Simulation summary

compound; symmetry; case; method; remark; result
Mo2SSe2Te; P3m1; (0001) biaxial strain, ε = +1%; PBE+D3(BJ); without LO-TO splitting; highest zone-center phonon 413 cm⁻¹
Ga3In4N3Sb4; Cm; pressurized to 1.5 GPa; DFT-HSE06; -; calculated band gap 0.00 eV
WRb2Cl6; Fm-3m; -; PET-OMat-S (machine-learned potential); -; lowest optical phonon at the zone centre (negative if imaginary) 26.87 cm⁻¹
Zn2Hg3CdS6; P3m1; -; DFT-PBE; doubtful: the gap is so narrow that the bands may be inverted; hole mass (harmonic mean over directions) 0.120 m_e